Simulation summary

Crystal & Space group & System & observed & Functional & Remark & Result \\
\hline
trigonal K$_5$Ag$_3$ & P3m1 & - & - & r²SCAN+D4 & - & electronic density of states near the Fermi level (within about 0.2 eV) 0.483 states/eV per atom \\
trigonal Ru$_2$IrNi & P3m1 & - & - & DFT-LDA & - & electronic density of states near the Fermi level (within about 0.2 eV) 1.049 states/eV per atom; mean Fermi velocity ⟨v$_F$⟩ 3.857 10⁵ m/s \\
Ti4MoN5 & R-3m & +3% uniaxial strain along [0001], other dimensions held & - & GGA-PBE & - & electronic density of states near the Fermi level (within about 0.2 eV) 0.442 states/eV per atom \\
cubic TiZn$_2$ & Fd-3m & - & - & GGA-PBEsol & - & electronic density of states near the Fermi level (within about 0.2 eV) 0.766 states/eV per atom; spin polarization near E$_F$ -24.74 %; polycrystalline shear modulus in the Voigt-Reuss-Hill approximation 72.73 GPa; Hill-averaged Young's modulus 181.9 GPa; elastic stiffness constant C$_{11}$ 217.3 GPa; elastic stiffness constant C$_{12}$ 73.53 GPa \\
InBSb2 & P-4m2 & - & - & GGA-PBEsol & - & electronic density of states near the Fermi level (within about 0.2 eV) 0.145 states/eV per atom \\
L21 Ni$_2$MnGa & - & - & C11 = 152 GPa (L2_1 austenite, single crystal, 300 K, near-stoichiometric, ultrasound) & GGA-PBEsol & - & electronic density of states near the Fermi level (within about 0.2 eV) 0.676 states/eV per atom; mean Fermi velocity ⟨v$_F$⟩ 4.141 10⁵ m/s; spin polarization near E$_F$ -30.89 %; polycrystalline shear modulus in the Voigt-Reuss-Hill approximation 44.63 GPa; Hill-averaged Young's modulus 123.8 GPa; elastic stiffness constant C$_{11}$ 189.3 GPa \\
Zr5CAs4 & R-3m & at 6 GPa & - & DFT-LDA & - & electronic density of states near the Fermi level (within about 0.2 eV) 0.413 states/eV per atom \\
niobium metal & - & - & - & optB86b-vdW & - & electronic density of states near the Fermi level (within about 0.2 eV) 1.533 states/eV per atom; mean Fermi velocity ⟨v$_F$⟩ 5.541 10⁵ m/s \\
Ba2SrIrO6 & Fm-3m & - & - & GGA-PBE & not the ground state & electronic density of states near the Fermi level (within about 0.2 eV) 0.374 states/eV per atom; spin polarization near E$_F$ 27.91 %; largest single-site spin moment (m$_{max}$) 1.215 μB \\
NiSi2 & Fm-3m & -2.4% biaxial strain in the (110) plane, other dimensions held & - & DFT-LDA & - & electronic density of states near the Fermi level (within about 0.2 eV) 0.286 states/eV per atom; mean Fermi velocity ⟨v$_F$⟩ 6.191 10⁵ m/s; strain energy per atom 19.46 meV/atom \\
rhombohedral Zr$_2$Ti$_3$N$_5$ & R-3m & biaxially strained by +1% in the (0001) plane & - & PW91 & - & electronic density of states near the Fermi level (within about 0.2 eV) 0.412 states/eV per atom \\
rhombohedral ZrTaCSi & R3m & - & - & revTPSS & - & electronic density of states near the Fermi level (within about 0.2 eV) 0.672 states/eV per atom; mean Fermi velocity ⟨v$_F$⟩ 3.855 10⁵ m/s \\
rhombohedral CoRu & R-3m & - & - & GGA-PBE & not the ground state & electronic density of states near the Fermi level (within about 0.2 eV) 1.358 states/eV per atom; mean Fermi velocity ⟨v$_F$⟩ 4.104 10⁵ m/s; spin polarization near E$_F$ -10.53 %; largest single-site spin moment (m$_{max}$) 0.983 μB \\
monoclinic ZrTa$_4$C$_5$ & C2/m & biaxially strained by +1.6% in the (001) plane & - & r²SCAN & - & electronic density of states near the Fermi level (within about 0.2 eV) 0.279 states/eV per atom; strain energy per atom 12.57 meV/atom; ⟨σ$_∥$⟩ (tension positive) 10.58 GPa \\
rhombohedral HfNbC$_2$ & R-3m & - & - & GGA-PBE & - & electronic density of states near the Fermi level (within about 0.2 eV) 0.321 states/eV per atom; mean Fermi velocity ⟨v$_F$⟩ 6.299 10⁵ m/s \\
orthorhombic CsGaOTe & Pmm2 & - & - & TPSS & - & electronic density of states near the Fermi level (within about 0.2 eV) 0.182 states/eV per atom; mean Fermi velocity ⟨v$_F$⟩ 9.235 10⁵ m/s \\
orthorhombic hafnium monosilicide & Cmmm & - & - & PW91 & - & electronic density of states near the Fermi level (within about 0.2 eV) 0.463 states/eV per atom; mean Fermi velocity ⟨v$_F$⟩ 4.987 10⁵ m/s \\
Li2TlIn & F-43m & - & - & GGA-PBE & - & electronic density of states near the Fermi level (within about 0.2 eV) 0.256 states/eV per atom; mean Fermi velocity ⟨v$_F$⟩ 7.357 10⁵ m/s; elastic stiffness constant C$_{11}$ 25.94 GPa; elastic stiffness constant C$_{12}$ 29.92 GPa; elastic stiffness constant C$_{44}$ 15.98 GPa \\
monoclinic PtPd$_2$NiGe$_4$ & Pm & biaxially strained by +1% in the (001) plane & - & AM05 & - & electronic density of states near the Fermi level (within about 0.2 eV) 0.310 states/eV per atom \\
monoclinic Zr$_2$TiPdSi$_4$ & Pm & biaxially strained by -1.2% in the (010) plane & - & r²SCAN & - & electronic density of states near the Fermi level (within about 0.2 eV) 0.452 states/eV per atom; strain energy per atom 2.608 meV/atom; ⟨σ$_∥$⟩ (tension positive) -2.193 GPa \\
CsCl-type nickel monoaluminide & - & external pressure of 2.5 GPa & - & SCAN & - & electronic density of states near the Fermi level (within about 0.2 eV) 0.394 states/eV per atom; mean Fermi velocity ⟨v$_F$⟩ 7.594 10⁵ m/s \\
Ni2SiGe & Pmc21 & -2.25% uniaxial strain along [010] & - & GGA-PBEsol & - & electronic density of states near the Fermi level (within about 0.2 eV) 0.281 states/eV per atom \\
trigonal VSi$_3$C$_4$ & P3m1 & with the lattice vectors of NbSi$_3$C$_4$ & - & vdW-DF2 & - & electronic density of states near the Fermi level (within about 0.2 eV) 0.207 states/eV per atom; spin polarization near E$_F$ 20.61 %; largest single-site spin moment (m$_{max}$) 0.846 μB \\
rhombohedral Cu$_3$Zn & R-3m & - & - & GGA-PBEsol & - & electronic density of states near the Fermi level (within about 0.2 eV) 0.279 states/eV per atom; mean Fermi velocity ⟨v$_F$⟩ 10.30 10⁵ m/s \\
orthorhombic silver(I) telluride & Cmce & - & - & r²SCAN+rVV10 & - & electronic density of states near the Fermi level (within about 0.2 eV) 0.075 states/eV per atom; energy relative to the P21/c phase 50.16 meV/atom \\
orthorhombic tungsten diphosphide & Cmc2$_1$ & - & - & GGA-PBEsol & - & electronic density of states near the Fermi level (within about 0.2 eV) 0.182 states/eV per atom; energy relative to the C2/m phase -6.56 meV/atom \\
tetragonal FeCo$_3$PtNi$_3$ & P-4m2 & +1.6% uniaxial deformation along [001] & - & vdW-DF-C09 & - & electronic density of states near the Fermi level (within about 0.2 eV) 1.064 states/eV per atom; spin polarization near E$_F$ -61.30 %; largest single-site spin moment (m$_{max}$) 2.616 μB \\
orthorhombic AuBi$_4$ & Ccce & with the lattice vectors of AuSn$_4$ & - & LDA (VWN) & doubtful & electronic density of states near the Fermi level (within about 0.2 eV) 0.493 states/eV per atom \\
La2Bi & I4/mmm & - & - & GGA-PBE & - & electronic density of states near the Fermi level (within about 0.2 eV) 1.341 states/eV per atom \\
monoclinic Hg$_2$SeTe & C2/m & - & - & DFT-LDA & - & electronic density of states near the Fermi level (within about 0.2 eV) 0.456 states/eV per atom \\
rhombohedral InAlPBi & R3m & biaxially strained by -4.5% in the (0001) plane & - & GGA-PBEsol & - & electronic density of states near the Fermi level (within about 0.2 eV) 0.088 states/eV per atom; strain energy per atom 43.54 meV/atom; ⟨σ$_∥$⟩ (tension positive) -5.654 GPa \\
2H-niobium(IV) selenide & - & biaxially strained by +1% in the (0001) plane & - & r²SCAN+D3(BJ) & - & electronic density of states near the Fermi level (within about 0.2 eV) 0.909 states/eV per atom; strain energy per atom 2.566 meV/atom; ⟨σ$_∥$⟩ (tension positive) 1.953 GPa \\